crystal	symmetry	theory	result
Hf4Ru3Rh	Pmmm	r2SCAN	atomic volume 17 Å^3/atom
Ru₄NdSb₁₂	#204	r2SCAN	total DOS at the Fermi energy calculated with SOC 0.48 per eV per atom
Cs2B2S7	C2/c	r2SCAN	r²SCAN bandgap excluding SOC 3.02 eV
PbHBrF2	P21/m	r2SCAN shifted to the HSE06 gap+SOC	index of refraction along b at a wavelength of 589 nm 2.02; n (λ = 589 nm, E nearly ⊥ ab) 2.11; RI at 589 nm (vibration direction 6° from a) 2.29
CNTS	C2	r2SCAN	G-modulus 28.8 GPa; E-modulus 76.7 GPa; Poisson's ratio ν 0.33; volumetric mass density 4.71 g/cm³; bulk modulus 75.6 GPa; universal anisotropy index (5G_V/G<sub>R</sub> + K<sub>V</sub>/K<sub>R</sub> − 6) 1.1
Ag<sub>2</sub>ZrF<sub>6</sub>	C2/c	r2SCAN	m*<sub>DOS</sub> (electrons) 0.60 mₑ; conduction-band effective DOS at 300 K 1.2e+19 cm⁻³; gap to the next-higher conduction band 1.44 eV; effective mass of holes 8.1 mₑ; hole density-of-states effective mass 11 mₑ; effective density of states for holes at T = 300 K 9.5e+20 cm⁻³
calcium dioxide	Immm	r2SCAN	computed band gap 2.6 eV
Ta<sub>2</sub>RhS<sub>6</sub>	C2/m	r2SCAN+rVV10	stiffness coefficient c<sub>11</sub> 43.6 GPa; stiffness coefficient c<sub>12</sub> 10.7 GPa; stiffness coefficient c<sub>13</sub> 20.7 GPa; stiffness coefficient c<sub>22</sub> 218 GPa; stiffness coefficient c<sub>23</sub> 34.7 GPa; stiffness coefficient c<sub>33</sub> 192 GPa
LiRh<sub>3</sub>Sn<sub>5</sub>	Pbcm	r2SCAN	atomic volume 19 Å^3/atom
SrIrGa	P4/nmm	r2SCAN	resistivity–mean free path product along the worst axis 455 ×10⁻¹⁶ Ω m²
Sr<sub>2</sub>IrCu<sub>3</sub>Ge<sub>4</sub>	P-4m2	r2SCAN	Ir 5d orbital occupancy per atom 8.2; occupied Ir 5d band center relative to the Fermi level -2.97 eV; Cu 3d orbital occupancy per atom 9.7; occupied Cu 3d band center relative to the Fermi level -3.47 eV; Ge 4s orbital occupancy per atom 1.6; occupied Ge 4s band center relative to the Fermi level -8.77 eV
SrNi4Zn8	I4/mmm	r2SCAN	unscreened plasma frequency 5.26 eV; Fermi velocity v<sub>F</sub> (rms) 5.83 ×10⁵ m/s; ρ·λ 10.9 ×10⁻¹⁶ Ω m²; minimum plasma frequency 3.94 eV; largest intraband plasma frequency 5.80 eV; resistivity × MFP along the best axis 9.05 ×10⁻¹⁶ Ω m²
Li4MgSeO6	C2	r2SCAN	m*<sub>DOS</sub> (electrons) 0.78 mₑ; conduction-band effective DOS at 300 K 1.7e+19 cm⁻³; gap to the next-higher conduction band 4.21 eV; effective mass of holes 2.3 mₑ; hole density-of-states effective mass 3.1 mₑ; effective density of states for holes at T = 300 K 1.4e+20 cm⁻³
KBa<sub>2</sub>Os<sub>3</sub>O<sub>12</sub>	R-3m	r2SCAN	atomic volume 14 Å^3/atom
HfIrAuZn	I-4m2	r2SCAN	E<sub>form</sub> -0.6 eV atom⁻¹
Ca<sub>3</sub>Pd<sub>2</sub>Cu<sub>7</sub>	R-3m	r2SCAN	EFG tensor eigenvalue V<sub>zz</sub> for Pd -4.44 ×10²¹ V/m²; quadrupole asymmetry parameter for palladium 0.00; abs(C<sub>Q</sub>) for Pd 70.9 MHz; highest-frequency Pd NQR line 21.3 MHz